Q: What does HSE06 on r²SCAN geometries give for an O atom (bonded to 1 In and 2 Ga at 1.85 to 2.09 Å) in amorphous InGaZnO<sub>4</sub> (a-InGaZnO<sub>4</sub>) (quenched structure 7, no defects) (remark: such values missed their lab check; a learned potential made the glass)?
A: The ¹⁷O quadrupole coupling C_Q (eQV_zz/h) is 7.28 MHz.